Formula & Symmetry & Case & Method & Remark & ²⁷Al Fermi contact coupling A$_{iso}$ [MHz] & Axial part b of the aluminum-27 hyperfine interaction (A∥ = A$_{iso}$ + 2b) [MHz] \\
\hline
wurtzite AlN & P63mc & Ca on Al's site, charge +1, spin 1, about Cs symmetry, nucleus: Al with 4 N at 1.85 to 1.94 Å, 1.94 Å from the atom with the most spin, mean of 2 alike & r²SCAN on HSE06 geometries & the isotropic part lacks core polarization & -11.0 & 0.35 \\
corundum (Al$_{2}$O$_{3}$) & - & H$_{i}$–Zr$_{Al}$ complex, charge -1, spin 1/2, about C1 symmetry, nucleus: Al with 6 O at 1.82 to 1.98 Å, 3.63 Å from the atom with the most spin & PBEsol on HSE06 geometries & the isotropic part lacks core polarization & 24.6 & 0.88 \\